Computed values

monoclinic Br3 Cl2 In2 Tl3 (space group Cm), -1.2% isotropic strain within the (001) plane
functional: HSE
lowest Γ-point phonon frequency excluding acoustic modes (imaginary reported as negative): 24.68 1/cm

trigonal Hf2 N2 S1 (space group P3̄m1), under an applied pressure of 2 GPa
functional: r²SCAN
relative change in volume ΔV/V0: -1.073 %